Computed values

crystal, space group, theory, remark, result
Mg2NiPd, Fm-3m, optPBE-vdW, -, density of electronic states g(E) within roughly 0.2 eV on either side of the Fermi level 0.522 states/eV per atom; average vF 5.845 10⁵ m/s
YZr2Cu, No. 99, DFT-HSE06, without LO-TO splitting, highest-frequency Γ mode without LO–TO splitting 198 cm-1